First-principles data

Compound; Symmetry; Functional; Volume [Å³ per atom]
tetragonal YLu5Al2N2; I4/mmm, No. 139; MACE-MPA-0 (machine-learned potential); 20